Simulation summary

DFT (PBEsol) predicts that Hf<sub>2</sub>SiN<sub>4</sub> (I-42d) has a hole effective mass m<sub>h</sub>* harmonically averaged over directions of 0.982 m0.

DFT (PBEsol) predicts that 2H-AlN ([1-100], [0001] shear strain component = +3.38%) has a static dielectric constant of 8.6. As measured, unstrained AlN (hexagonal, P63mc) has a static permittivity of 9.1.

PET-OMat-S (machine-learned potential) predicts that HfLu (P-6m2) has a V/N of 25.2 Å3/atom.

LAK gives NiPd<sub>2</sub>In (F-43m) a DOS within ~0.2 eV of E<sub>F</sub> of 0.457 states/eV per atom and a ⟨v<sub>F</sub>⟩ of 5.653 10⁵ m/s.